Formula & Symmetry & Case & Method & Formation enthalpy [eV/atom] & experimental value \\
\hline
cubic La3SnO & Pm-3m, cubic & - & r2SCAN+rVV10 & -1.72 & - \\
monoclinic Ba2BiTaO6 & - & - & r2SCAN+rVV10 & -2.84 & - \\
triclinic Zn8OsTa7O28 & P1, triclinic & - & r2SCAN meta-GGA & -2.41 & - \\
tetragonal Hf2NiAl8 & P4/mmm, tetragonal & - & r2SCAN meta-GGA & -0.44 & - \\
orthorhombic Ce2FeO5 & Pnma, orthorhombic & - & r2SCAN meta-GGA & -3.09 & - \\
SmMg2Si2 & P4/mmm & - & r2SCAN meta-GGA & -0.47 & - \\
zincblende ZnSe & F-43m, cubic & - & r2SCAN meta-GGA & -0.85 & formation enthalpy = -163.2 kJ/mol (zincblende, 300 K) \\
triclinic Y4Cu4W7O28(SO4) & P1, triclinic & - & HSE06 hybrid DFT & -2.21 & - \\
monoclinic Pb2UTeO8 & P21/c, monoclinic & - & r2SCAN+rVV10 & -2.01 & - \\
orthorhombic In4SnTe7 & Pmn21, orthorhombic & - & r2SCAN+rVV10 & -0.36 & - \\
tetragonal BaCu2Se2 & I4/mmm, tetragonal & - & r2SCAN meta-GGA & -1.02 & - \\
tetragonal MoCr4 & I4/m, tetragonal & - & r2SCAN meta-GGA & 0.10 & - \\
TaMnIr2 & P4/mmm & - & r2SCAN meta-GGA & -0.60 & - \\
triclinic Cu2InAlSe3S & P1, triclinic & - & r2SCAN meta-GGA & -0.69 & - \\
orthorhombic HfZrSb & Cmce, orthorhombic & spin-unpolarized & r2SCAN meta-GGA & -0.66 & - \\
orthorhombic La3Pt8Ga3 & Immm, orthorhombic & - & r2SCAN+rVV10 & -0.91 & - \\